DFT results

We ran r2SCAN meta-GGA on hexagonal Cu1 Ge1 Ho3 S7 [P63, hexagonal] (300 K) and found that its intragrain lattice thermal conductivity along a for a grain size of 100 nm is 1.2 W/(m K), its intragrain lattice thermal conductivity along b for a grain size of 100 nm is 1.2 W/(m K) and its c-axis κ_ph within one 100 nm crystallite is 1.5 W/(m K).
We ran r2SCAN+rVV10 on tetragonal Ba2 Ca2 O1 P2 [I4/mmm, tetragonal] (600 K) and found that its intragrain lattice thermal conductivity along a for a grain size of 100 nm is 2.0 W/(m K), its intragrain lattice thermal conductivity along b for a grain size of 100 nm is 2.0 W/(m K) and its c-axis κ_ph within one 100 nm crystallite is 0.96 W/(m K).
When orthorhombic Cl1 O3 Pb1 V1 [Pnma, orthorhombic] (300 K) is calculated with r2SCAN+rVV10, the intragrain lattice thermal conductivity along a for a grain size of 100 nm is 0.61 W/(m K), the intragrain lattice thermal conductivity along b for a grain size of 100 nm is 4.0 W/(m K) and the c-axis κ_ph within one 100 nm crystallite is 0.71 W/(m K).
When tetragonal Ag1 Al1 Ge1 S4 [I-4, tetragonal] (300 K) is calculated with r2SCAN meta-GGA, the intragrain lattice thermal conductivity along a for a grain size of 100 nm is 1.3 W/(m K), the intragrain lattice thermal conductivity along b for a grain size of 100 nm is 1.3 W/(m K) and the c-axis κ_ph within one 100 nm crystallite is 1.5 W/(m K).